Calculated properties

SiO2(101) (α-cristobalite, 4.9 F/nm² termination + 1.2 adsorbed HF/nm²), surface unit cell of 1.63 nm² by r²SCAN+rVV10 (remark: a rebuilt layer, which a real surface needn't reach) => ΔV_vac relative to the unmodified surface, referenced to the bulk-like potential in the slab interior -0.22 eV